DFT results

Within r²SCAN ΔSCF on r²SCAN+rVV10 geometries, a surface Hf atom (bonded to 4 O and 2 F, and to F of the adsorbate; 1.1 Å below the adsorbate-free surface's top heavy atom) beside reacted hexafluoroacetylacetone (enol) (split into C5HF6O2 (on Hf) and H (on O)) on monoclinic HfO2(001) after fluorination, with 7.6 F atoms/nm² in bridge sites (coverage 0.95 × 10¹⁴ cm⁻²) (remark: its lab check passed, but had no case like this; one of several forms of this termination; the surface is metastable, as it has a lower form; other products may be lower; less sure for a transition metal in a compound) is found to have a hafnium 4f7/2 core-electron binding energy shift (ΔCEBE) from the same level in the substrate of 0.17 eV, an initial-state part of BE(Hf 4f7/2) − BE(substrate Hf 4f7/2) of -0.14 eV and a Hf 4f7/2 final-state shift vs. the substrate line of 0.31 eV.